interstitial O in a stack of monoclinic HfO2(010) between TiN(001) electrodes with 7.5 more O per nm², 2.4 Å inside the electrode from interface 1, 9.4×10¹³ per cm² | r2SCAN (remark: one site in one model; the defect moves or rebonds away from this site; includes a wider rearrangement of the stack; only its sign was checked against measurements) | ΔΦe, positive for increasing effective work function 0.02 eV